Y4C2Te(11-20) surface (R-3m), 9.2 Å thin film
functional: vdW-DF3-opt1
remark: doubtful: it includes the strain energy of another functional's geometry
surface energy γ: 1.22 J m-2

LiNi2Si(110) surface (Fm-3m), 5.8 Å thin film
functional: r2SCAN+rVV10
surface energy γ: 1.67 J m-2

BaAuSbSe3(010) surface (P21/m), 4.1 Å thin film
functional: HSE06 hybrid DFT
remark: doubtful: it includes the strain energy of another functional's geometry
surface energy γ: 0.19 J m-2

TiVO4(001) surface (C2/m), 18.5 Å thin film
functional: PET-OMat-S (machine-learned potential)
surface energy γ: 0.66 J m-2

Ca2GeS4 (Fddd), (001) surface, 7.5 Å film
functional: SevenNet-l3i5 (machine-learned potential)
surface energy γ: 0.35 J m-2

NbNiAs(100) surface (Pnma), 12.5 Å thin film
functional: r2SCAN meta-GGA
surface energy γ: 2.31 J m-2

NbPd2(110) surface (I4/mmm), 11.8 Å thin film
functional: DFT (PBEsol)
surface energy γ: 1.94 J m-2

TlMnVCl6 (P312), (11-20) surface, 6.3 Å film
functional: SevenNet-0 (machine-learned potential)
surface energy γ: 0.10 J m-2

PbSnSSe(010) surface (Cm), 8.5 Å thin film
functional: PET-OMat-S (machine-learned potential)
surface energy γ: 0.22 J m-2

FeNi5(101) surface (P4/mmm), 11.9 Å thin film
functional: DFT (PBEsol)
surface energy γ: 2.70 J m-2

MgZnSe2(100) surface (Pna21), 10.6 Å thin film
functional: r2SCAN+rVV10
surface energy γ: 0.54 J m-2

vacancy-ordered double perovskite Cs2SnBr6 (Fm-3m), (111) surface, 12.5 Å film
functional: DFT (PBEsol)
surface energy γ: 0.07 J m-2

Co3Zn(110) surface (P4/mmm), 7.1 Å thin film
functional: PET-OMat-S (machine-learned potential)
surface energy γ: 2.05 J m-2

Ti3Se4(110) surface (C2/m), 6.7 Å thin film
functional: DFT (PBEsol)
surface energy γ: 0.89 J m-2

Ba2SrReO6(010) surface (C2/m), 11.9 Å thin film
functional: r2SCAN+D3(BJ)
remark: doubtful: it includes the strain energy of another functional's geometry
surface energy γ: 1.08 J m-2

Ta2AlO6(001) surface (P42/mnm), 13.4 Å thin film
functional: r2SCAN meta-GGA
surface energy γ: 1.99 J m-2